Computed values

Task: estimate the r²SCAN result for a Cs1 Cu1 F3(100) slab in P4/mbm (slab thickness = 6.4 Å).
Answer: mean distance to the nearest neighbour 2.073 Å, distance between the film's outermost nuclei 5.380 Å and shortest distance between two atoms 1.818 Å